{"compound": "N2PbSi", "space_group": "P3m1", "method": "PBE+D3(BJ)", "remark": "doubtful", "electron effective mass m* [m0]": 0.58}
{"compound": "GeHf2O8Si", "space_group": "Pm", "method": "SCAN", "electron effective mass m* [m0]": 0.50}
{"compound": "AlBN2", "space_group": "Pmc2_1", "system": "+2% uniaxial strain along [100]", "method": "DFT-LDA", "electron effective mass m* [m0]": 0.67}
{"compound": "AlGa3O6", "space_group": "Cm", "system": "-1.5% uniaxial strain along [001]", "method": "DFT (PBEsol)", "electron effective mass m* [m0]": 0.26}
{"compound": "HfZrGe2O8", "space_group": "I-4", "system": "-0.8% biaxial strain in the (001) plane", "method": "DFT (PBEsol)", "electron effective mass m* [m0]": 0.76}
{"compound": "O8SiSn3", "space_group": "R-3", "system": "+2.4% biaxial strain in the (0001) plane", "method": "DFT (PBEsol)", "electron effective mass m* [m0]": 0.15}
{"compound": "S4SnTi", "space_group": "P-3m1", "system": "on the lattice of HfSnS4", "method": "DFT-LDA", "electron effective mass m* [m0]": 0.75}
{"compound": "Ba2O6PbTi", "space_group": "Pmm2", "system": "-3.6% uniaxial strain along [100]", "method": "revTPSS", "electron effective mass m* [m0]": 0.26}